Simulation summary

Within HSE06, an As dopant on a Si site (As$_{Si}$) in quartz (SiO$_2$) in P3$_2$21, No. 154 (remark: a further charge may be stable; this method missed its lab check) is found to have a maximum stable charge state of 1 e and a lowest stable defect charge state of -1 e.
Within HSE06, a Si dangling bond (backed by two Si and one O) near the interface of Al2O3/SiO2 on Si(001) (0.5 Å into the Si from interface 4, the lower (001) face of Si against SiO2) (remark: one site in one model; one charge is only metastable; this method failed its lab check) is found to have a 0/-1 trap level above the silicon valence band edge of 1.29 eV, a trap level depth E$_c$ − E$_t$ for the 0/-1 transition, relative to E$_c$ of silicon of -0.16 eV, a 0/-1 CTL referenced to the VBM of amorphous Al$_2$O$_3$ of 4.46 eV, an E$_C$ − E$_t$ (0/-1, a-Al$_2$O$_3$) of 0.98 eV, a 0/-1 CTL referenced to the VBM of amorphous SiO$_2$ of 4.94 eV and an E$_C$ − E$_t$ (0/-1, a-SiO$_2$) of 2.53 eV.
An In atom (bonded to 6 O at 2.08 to 2.29 Å) in amorphous In-Ga-Zn-O (In:Ga:Zn = 4:2:3) (quenched structure 5, no defects) was studied in r2SCAN with semicore states (remark: such values missed their lab check, which had only other elements; a learned potential made the glass), where its quadrupole coupling constant C_Q of ¹¹⁵In equals -273 MHz.
Within HSE06 + Boltzmann transport with a constant mean free path, PdTeI in P4$_2$/mmc, No. 131 (relaxed using the r2SCAN functional) (remark: the same calculation in r2SCAN missed its lab check; without dispersion, so weakly bound layers or chains may lie too far apart; so anisotropic that a polycrystal's value can lie far from the mean; numerically unsure, as it hardly conducts in one direction) is found to have a Hall carrier concentration n$_H$ at 295 K (from the magnitude of the mean R$_H$) of 0.0441 ×10²² cm⁻³.
An Al dopant on a B site (Al$_{B}$) in zinc-blende BP in F$\bar{4}$3m, No. 216 (N$_{defect}$ = 1E+20 cm-3, zero defect charge) was studied in r2SCAN + T-matrix and Boltzmann transport (remark: this method missed its lab check), where its 300 K lattice thermal conductivity with phonon MFPs boundary-limited to 20 nm equals 26.8 W/m·K, its 300 K lattice thermal conductivity with phonon MFPs boundary-limited to 100 nm equals 61.1 W/m·K and its 300 K lattice thermal conductivity with phonon MFPs boundary-limited to 1000 nm equals 121 W/m·K.
HfCl4 adsorbed on a full inhibitor layer of acetic acid (bound by AcOH + OH* → C2H3O2* + H2O; 4.1 per nm²), less one molecule per cell, on amorphous MoO$_3$ slab with a surface OH density of 4.1 per nm², modeling the native oxide on molybdenum (A = 1.46 nm² per cell) was studied in transition-state theory on HSE06-D3(BJ)//r2SCAN+rVV10 (remark: not checked against measurements; a better pose may have been missed; a structure isn't fully relaxed; one patch of a glass that a learned potential made; the reference layer relaxed to a lower form; with estimated vibrations), where its Arrhenius activation energy for molecular desorption (250 °C) equals 1.19 eV, its log10 of the first-order rate constant for molecular desorption in s⁻¹ at 150 °C equals 3.6, its log10 of the first-order rate constant for molecular desorption in s⁻¹ at 250 °C equals 6.4 and its log10 of the first-order rate constant for molecular desorption in s⁻¹ at 350 °C equals 8.2.
Within r2SCAN ΔSCF on r2SCAN+rVV10 geometries, a surface Ti atom (bonded to 6 Si, and to O and C of the adsorbate; 0.1 Å above the adsorbate-free surface's top heavy atom) beside intact adsorbed CO on bare C54-TiSi2(001) (coverage 0.64 per nm²) (remark: its lab check passed, but had no case like this; the thin slab distorts; the surface is metastable, as it has a lower form; its calibration, in a metal, may not carry over) is found to have a binding energy of the Ti 2p3/2 photoemission line (zero at the Fermi level, calibrated using one measured line) of 454.10 eV.
the gas-phase reaction of Zn(O$_2$CH) with a free electron to produce Zn and the O$_2$CH⁻ anion was studied in ωB97M-V//ωB97X-D3(BJ) (remark: not checked against measurements), where its E$_{th}$ (thermochemical, 0 K) equals -1.33 eV.